At the DD-PBE0 level, F interstitial in amorphous In-Ga-Zn-O (In:Ga:Zn = 1:2:1) (averaged over sites) (remark: a learned potential made the glass; not checked against measurements; a lower hop is often missed; one hop doesn't show how mobile it is) shows a minimum hopping barrier E$_b$ of F in charge state -1 of 0.94 eV. According to DD-PBE0 on HSE06 geometries, a Nb atom occupying a Hf lattice site complexed with a vacancy on the O sublattice (NbHf–VO) in monoclinic HfO$_2$ (space group No. 14) (charge -3, spin 1, on the O site with 3 Hf at a mean 2.08 Å, about C1 symmetry, nucleus: Hf with 6 O at 2.11 to 2.46 Å and 1 Nb at 2.78 Å, 2.78 Å from the atom with the most spin) (remark: the ground state is unsure) has a spin-up minus spin-down electron count in the atom's Voronoi cell of 0.058 electrons. At the binary-encounter-Bethe (BEB) theory on G0W0 levels//ωB97X-D3(BJ) level, gaseous SnCl3(OtBu) (name: (tert-butoxo)trichlorotin) (remark: not checked against measurements) shows a Maxwellian-averaged ionization rate coefficient at an electron temperature of 2 eV of 3.7e-16 m³/s, a Maxwellian-averaged ionization rate coefficient at an electron temperature of 3 eV of 3.9e-15 m³/s, a Maxwellian-averaged ionization rate coefficient at an electron temperature of 5 eV of 3e-14 m³/s and a Maxwellian-averaged ionization rate coefficient at an electron temperature of 10 eV of 1.7e-13 m³/s. According to r2SCAN, an O atom (bonded to 1 In, 1 Ga and 1 Zn; 3.94 Å from the defect) at interstitial H (charge -1; as H on metal; nearest metals Zn at 1.7 Å, Zn at 1.9 Å, Zn at 2.0 Å, Zn at 3.1 Å and Zn at 3.4 Å) in amorphous InGaZnO_x (In/Ga/Zn molar ratio 1/3/6) (remark: not checked against measurements; a learned potential made the glass; usually not the lowest form at this charge; includes a lasting rearrangement of the glass; without the cell's charged background, about 0.2 eV higher per unit of positive charge; with the core hole its sign may differ) has an initial-state O 1s binding energy relative to the average for oxygen in the defect-free film of -0.60 eV and a ΔE$_B$(O 1s, initial state) with respect to the same site in the defect-free cell of -0.03 eV. According to r2SCAN on HSE06 geometries, a Cu atom occupying a La lattice site (CuLa) in A-La$_2$O$_3$ (charge state -1, total spin 1/2, point group approx. Cs) has a total net spin on copper atoms of 0.59 electrons, a total net spin on lanthanum atoms of 0.01 electrons and a total net spin on oxygen atoms of 0.40 electrons. At the RPBE level, magnesium diffusion along the CSL heterointerface of Cu(111) and O-terminated low-quartz SiO$_2$(0001) (4:1 coincidence cell, rotation angle 0°, SiO$_2$ strained by 2.8% and 2.8%) (remark: the same calculation in r2SCAN missed its lab check; an idealized interface; the defect probably lies lower away from the interface) shows a Q along [$\bar{1}$01] (formation + migration) of 1.46 eV. At the r2SCAN level, Co diffusion along the coincidence interface of Cu(111) with β-Si$_3$N$_4$(0001) (9:1 coincidence cell, rotation angle 0°, Si$_3$N$_4$ strained by -0.3% and -0.3%) (remark: this method missed its lab check; an idealized interface) shows a segregation energy from the energetically most favorable site in bulk copper (negative if exothermic) of -0.25 eV. According to r2SCAN on r2SCAN+rVV10 geometries, an Al atom (in C3H9AlN; bonded to N, and to O and 2 Ir of the surface) of reacted AlH3(NMe3) (split into C3H11AlN (on Ir and O) and H (on Ir)) on Ir(111) with a quarter monolayer of O adsorbed at fcc hollows in a (2×2) pattern (0.98 nm⁻² coverage) (remark: other products may be lower) has a ground-state partial charge on Al from Bader analysis of 2.33 e, a Bader charge of Al with the core hole (hole charge included) of 2.09 e and a ΔN$_{Bader}$ of the adsorbate (core-hole state minus ground state, overestimates charge transfer) of 1.16. At the HSE06 on r2SCAN geometries level, an O atom (bonded to 1 In and 3 Zn; 3.36 Å from the defect) at an O vacancy (charge 0; the missing O was bonded to 2 In and 2 Zn; nearest metals In at 1.5 Å, Zn at 2.0 Å, In at 2.5 Å, Zn at 2.5 Å and Zn at 3.3 Å) in amorphous In-Zn-O with In:Zn = 1:5 (remark: such values missed their lab check; a learned potential made the glass; includes a lasting rearrangement of the glass) shows a nuclear quadrupole coupling constant C_Q of ¹⁷O of -1.84 MHz. According to r2SCAN+rVV10//rev-vdW-DF2, the reaction Co(iPr-dad)* → Co(CH3CH(CH3)NCHCNCH(CH3)CH3)* + H* on Co/Si-terminated CoSi2(110) (iPr-dad: 1,4-diisopropyl-1,4-diazabutadiene) (remark: this method puts whole depositions too far uphill) has an energy change of the surface reaction, each species adsorbed on its own of 0.25 eV. At the RPBE//rev-vdW-DF2 level, the reaction SiH2F* → SiH2* + F* on Pt(111) (remark: not checked against measurements) shows an energy change of the surface reaction, each species adsorbed on its own of 1.47 eV. At the HSE06//r2SCAN+rVV10 level, GaN(10-10), with one NH2 on each top Ga and one H on each top N, after adsorbing 6.1 HF per nm² (0.99 nm² cell) shows a highest occupied energy level in the top half of the slab with respect to vacuum of -6.28 eV and a conduction band edge of the slab's upper half on the absolute (vacuum) scale of -2.43 eV. According to PBEsol on HSE06 geometries, a C atom occupying an Al lattice site complexed with a La atom occupying an Al lattice site (CAl–LaAl) in corundum (Al$_2$O$_3$) (charge 0, spin 1/2, about C1 symmetry, nucleus: O with 1 C at 1.34 Å, 2 Al at 1.90 to 2.10 Å and 1 La at 2.19 Å, 1.34 Å from the atom with the most spin) has an isotropic ¹⁷O hyperfine constant A$_{iso}$ of -34.5 MHz, a ¹⁷O anisotropic hfi parameter (A∥ − a)/2 of -13.5 MHz, a ¹⁷O nuclear quadrupole coupling e²Qq/h of -7.92 MHz and a spin-up minus spin-down electron count in the atom's Voronoi cell of 0.076 electrons. According to PBEsol, the solute element Pb at the (111)-oriented free surface of Cu (space group No. 225) (non-reconstructed (557) slab, (100)-type close-packed steps, terraces 12.4 Å across, Pb_ad in a terrace fcc site, line density 1/(7.6 Å) parallel to the step) (remark: converged only to about 0.04 eV) has a change in work function (Φ − Φ$_{clean}$) of -0.35 eV. According to HISS, As on Si's site next to P on C's site in 4H-SiC (space group P63mc) (on the hexagonal site of C and the quasi-cubic site of Si, net spin 0 μB at charge +2 and 1 μB at charge +1, in a metastable form at charge +2) (remark: the same atoms are lower as another defect; one charge is never the lowest (negative U); the pair isn't bound at some charges; from an extrapolated curve; such barriers missed their lab check, and real ones can be far lower) has a classical barrier for electron capture at charge state +2 (configuration-coordinate diagram) of 0.05 eV, a Marcus-theory energy barrier to electron capture, initial charge +2 of 0.00 eV and an activation barrier for capture of a hole at charge +1, Marcus model of 1.96 eV. At the HSE06 level, interstitial H near the interface of SiO2 on Si0.75Ge0.25(110) strained to Si (2.2 Å into the Si0.75Ge0.25 from interface 1, bonded to 2 Si at charge +1, bonded to 1 Si at charge -1) (remark: one site in one model) shows a net magnetic moment (spin only) in charge state +1 of 0.00 μB, a d(H–Si), shortest bond of the H atom, q = +1 of 1.632 Å and an IAO-based partial atomic charge on H at total charge +1 of -0.16 e. At the BEEF-vdW on rescaled rev-vdW-DF2 geometries level, Sc substituting for one Al atom at a depth of 2.7 Å in Al-terminated γ-TiAl(110) (indexing convention: 4 atoms per unit cell) (remark: the same calculation in rev-vdW-DF2 missed its lab check on pure metals) shows a substitutional energy of Sc at the Al site (μ_Sc and μ_Al from the pure solids) of 1.50 eV and a segregation energy relative to the equivalent site 5.5 Å below the surface (negative if this site is favored) of -0.05 eV. According to r2SCAN molecular dynamics, a struck Al lattice atom in AlAs (space group No. 216) (144-atom cell, T = 0 K, struck atom bound to 4 As atoms, initial momentum tilted about 3° from [$\bar{1}$$\bar{1}$$\bar{1}$] and 68° from the direction of a bonding partner, As atom 4.2 Å forward along the recoil axis at a lateral offset of 2.1 Å) has a maximum displacement of the primary knock-on atom after a recoil of 6.91 eV of 3.09 Å, a maximum displacement of the primary knock-on atom after a recoil of 8.29 eV of 3.91 Å, a maximum displacement of the primary knock-on atom after a recoil of 9.09 eV of 5.14 Å and a maximum displacement of the primary knock-on atom after a recoil of 9.95 eV of 5.28 Å. At the r2SCAN level, the 11 non-hydroxyl O atoms (those within 4 Å of the defect) at interstitial H (charge -1; as a hydroxyl; nearest metals In at 2.6 Å, In at 2.6 Å, Zn at 2.8 Å, In at 2.9 Å and Zn at 3.1 Å) in amorphous InGaZnO_x (In/Ga/Zn molar ratio 2/1/2) (remark: not checked against measurements; a learned potential made the glass; it may ionize in a larger cell; metals trap two of the electrons, and in HSE06 such forms are almost never as stable as charge +1; without the cell's charged background, about 0.2 eV higher per unit of positive charge) shows an initial-state ⟨E$_B$(defect) − E$_B$(no defect)⟩ for the O 1s level of the same atoms of -0.16 eV. According to r2SCAN, a Ga atom (bonded to 4 O; 3.71 Å from the defect) at an O vacancy (charge 0; the missing O was bonded to 2 In and 1 Ga; nearest metals Ga at 1.5 Å, In at 1.8 Å, In at 2.3 Å, Ga at 3.4 Å and Ga at 3.4 Å) in amorphous In-Ga-O with In:Ga = 1:2 (remark: such values missed their lab check; a learned potential made the glass) has a gallium-71 quadrupolar coupling C_Q of 22.2 MHz and an asymmetry η$_Q$ of the quadrupole coupling tensor of 0.73. According to HSE06 on r2SCAN geometries, an O atom (bonded to 4 In; 2.75 Å from the defect) at interstitial H (charge -1; as a hydroxyl; nearest metals In at 2.4 Å, Zn at 2.5 Å, In at 2.7 Å, In at 2.9 Å and In at 2.9 Å) in amorphous In-Zn-O with In:Zn = 5:1 (remark: such values missed their lab check; a learned potential made the glass; it may ionize in a larger cell; metals trap two of the electrons, and in HSE06 such forms are almost never as stable as charge +1) has a nuclear quadrupole coupling constant C_Q of ¹⁷O of -1.67 MHz. At the RPBE + transition-state theory with a kT/h prefactor level, a threefold-coordinated Ga with a dangling bond, bonded to two As and one O, near the interface of Al$_2$O$_3$ on the cation-terminated In$_{0.5}$Ga$_{0.5}$As(001) surface (0.5 Å into the In0.5Ga0.5As from interface 2, the lower cation-terminated (001) face of In0.5Ga0.5As against Al2O3, total charge 0, reaction: Ga-H + NH3 → Ga-NH2 + H2) (remark: one path at one site in one model; not checked against measurements) shows a log10 k$_f$ (k$_f$ in s⁻¹, ZPE-corrected) at 125 °C of -1.9, a log10 k$_f$ (k$_f$ in s⁻¹, ZPE-corrected) at 400 °C of 4.4, a zero-point-corrected log10 of the reverse reaction rate in s⁻¹ at 125 °C of -2.7 and a zero-point-corrected log10 of the reverse reaction rate in s⁻¹ at 400 °C of 3.9. At the RPBE//rev-vdW-DF2 level, the reaction cyclo[CH(SiH$_3$)CHCHCHCH]* → cyclo[CH(SiH$_2$)CHCHCHCH]* + H* on Mo/Si-terminated tetragonal MoSi$_2$(110) (remark: not checked against measurements) shows an energy change of the surface reaction, each species adsorbed on its own of -0.05 eV. At the r2SCAN+rVV10 level, Ho-doped, O-deficient tetragonal ZrO$_2$ (P42/nmc) with Ho on 12.5% of cation sites and compensating vacancies on 3.12% of O sites (zero external stress, random alloy modelled by one Zr$_{28}$Ho$_4$O$_{62}$ SQS) shows an effective number of nearest neighbors of Ho of 7.8, an average bond distance of Ho to its bonded neighbors of 2.333 Å, an effective number of nearest neighbors of Zr of 6.8, an average bond distance of Zr to its bonded neighbors of 2.155 Å, an effective number of nearest neighbors of O of 3.5 and an average bond distance of O to its bonded neighbors of 2.174 Å.